First-principles data

- ordered Mg0.5Zn0.5Se0.5S0.5 (space group R3m): DFT-r2SCAN effective hole mass parallel to the ab plane 0.54 m₀, hole eff. mass (c direction) 7.1 m₀
- MgO4V2 (space group P1): r2SCAN+U m* of holes at 16° from the a-axis 4.5 m₀, hole effective mass at 27° from [01−1] 6.7 m₀, hole effective mass at 24° from [011] 21 m₀
- BeCl2H6N2 (space group P21/c): r2SCAN+rVV10 hole effective mass m_h* at 16° from the (001) normal 5.1 m₀, m* of holes at 16° from the a-axis 6.3 m₀, hole mass along the b-axis 14 m₀
- Ca2ZrTiSi2O10 (space group P-1): DFT-r2SCAN hole effective mass at 5° from [111] 2.2 m₀, hole effective mass at 20° from [11−1] 3.5 m₀, hole effective mass at 17° from [1−10] 9.7 m₀
- Cu6NbTe8V (space group P-42m): r2SCAN+rVV10 effective hole mass parallel to the ab plane 0.52 m₀, hole eff. mass (c direction) 0.69 m₀
- CsCuS4 (space group P-1): r2SCAN+rVV10 m* of holes at 8° from the a-axis 1.3 m₀, hole effective mass at 20° from [011] 3.5 m₀, hole effective mass at 8° from [01−1] 7.2 m₀
- scheelite-type ErF4Li: DFT-r2SCAN effective hole mass parallel to the ab plane 16 m₀, hole eff. mass (c direction) 5.5 m₀
- Sm2H4S (space group R-3m): DFT-r2SCAN effective hole mass parallel to the ab plane 0.11 m₀, hole eff. mass (c direction) 1.7 m₀
- Br5Cs3Zn (space group I4/mcm): r2SCAN+rVV10 effective hole mass parallel to the ab plane 3.8 m₀, hole eff. mass (c direction) 8.1 m₀
- AcCrPoO6 (space group P-31c): DFT-r2SCAN effective hole mass parallel to the ab plane 4.9 m₀, hole eff. mass (c direction) 9.5 m₀
- AcNa2PuSe4 (space group P2/m): r2SCAN+rVV10 effective hole mass along a direction tilted 5° from the c axis 3.4 m₀, hole mass along the b-axis 6.3 m₀, hole mass 5° off the bc-plane normal 20 m₀
- C5H8N4O4 (space group Cc): r2SCAN+rVV10 hole mass along the b-axis 2.1 m₀, hole eff. mass (c direction) 3.2 m₀